DFT results

* aqueous conversion of [Cu(C7H6N2)(H2O)2]⁺ (distorted T-shaped, singlet, ligand bound by 1 ring N, protonated at ring N) to [Cu(C7H6N2)(H2O)]⁺ (linear, singlet, ligand bound by 1 ring N, protonated at ring N), balanced by liquid water; ligand, in any protonation state: benzimidazole: r2SCAN-D4/SMD//B3LYP-D4 with no outer waters (remark: not checked against measurements) standard Gibbs energy change at 25 °C 1.7 kJ mol⁻¹
* aqueous conversion of [Sr(C2H3O2)(H2O)8]⁺ (capped square antiprismatic, singlet, ligand bound by 1 carboxyl O) to [Sr(C2H3O2)(H2O)6]⁺ (dodecahedral, singlet, ligand bound by 2 carboxyl O), balanced by liquid water; ligand, in any protonation state: acetate: LC-ωPBE-D3(BJ)/SMD//B3LYP-D4 with no outer waters (remark: not checked against measurements) standard Gibbs energy change at 25 °C -19.3 kJ mol⁻¹
* aqueous conversion of [In(C6H4O2)(H2O)4]⁺ (octahedral, singlet, ligand bound by 2 phenolic O) to [In(C6H5O2)(OH)(H2O)3]⁺ (octahedral, singlet, ligand bound by 1 phenolic O and 1 phenolic OH, protonated at coordinated phenolic O), balanced by liquid water; ligand, in any protonation state: catecholate: ωB97M-V/SMD//B3LYP-D4 with no outer waters (remark: not checked against measurements) standard Gibbs energy change at 25 °C 19.6 kJ mol⁻¹
* aqueous conversion of [In(C6H5O2)(H2O)5]²⁺ (octahedral, singlet, ligand bound by 1 phenolic O, protonated at phenolic O) to [In(C6H5O2)(H2O)4]²⁺ (octahedral, singlet, ligand bound by 1 phenolic O and 1 phenolic OH, protonated at coordinated phenolic O), balanced by liquid water; ligand, in any protonation state: catecholate: r2SCAN-D4/SMD//B3LYP-D4 with no outer waters (remark: not checked against measurements) standard Gibbs energy change at 25 °C -1.4 kJ mol⁻¹
* aqueous conversion of [Bi(H2PO4)(OH)(H2O)4]⁺ (pentagonal pyramidal, singlet, ligand bound by 1 phosphoryl O, protonated at phosphoryl O ×2) to [Bi(H2PO4)(OH)(H2O)6]⁺ (dodecahedral, singlet, ligand bound by 1 phosphoryl O, protonated at phosphoryl O ×2), balanced by liquid water; ligand, in any protonation state: phosphate: ωB97M-V/SMD//B3LYP-D4 with 12 explicit outer waters and a learned potential's vibrations (remark: not checked against measurements; unsure by about 10 kJ/mol) standard Gibbs energy change at 25 °C 13.0 kJ mol⁻¹
* aqueous conversion of [AsO2(HO2)(OH)]⁻ (tetrahedral, singlet, ligand bound by 1 O, protonated at O) to [As(HO2)(OH)5]⁻ (octahedral, singlet, ligand bound by 1 O, protonated at O), balanced by liquid water; ligand, in any protonation state: peroxide: LC-ωPBE-D3(BJ)/SMD//B3LYP-D4 with no outer waters (remark: not checked against measurements) standard Gibbs energy change at 25 °C 33.8 kJ mol⁻¹
* aqueous conversion of [Ti(C6H5O)(OH)3(H2O)] (distorted trigonal bipyramidal, singlet, ligand bound by 1 phenolic O) to [Ti(C6H5O)(OH)3] (tetrahedral, singlet, ligand bound by 1 phenolic O), balanced by liquid water; ligand, in any protonation state: phenolate: ωB97M-V/SMD//B3LYP-D4 with no outer waters (remark: not checked against measurements) standard Gibbs energy change at 25 °C -4.7 kJ mol⁻¹
* aqueous conversion of [Fe(H3SiO4)(H2O)5]⁺ (octahedral, quintet, ligand bound by 1 O, protonated at O ×3) to [Fe(H3SiO4)(H2O)4]⁺ (trigonal bipyramidal, quintet, ligand bound by 1 O, protonated at O ×3), balanced by liquid water; ligand, in any protonation state: silicate: LC-ωPBE-D3(BJ)/SMD//B3LYP-D4 with no outer waters (remark: not checked against measurements) standard Gibbs energy change at 25 °C -1.6 kJ mol⁻¹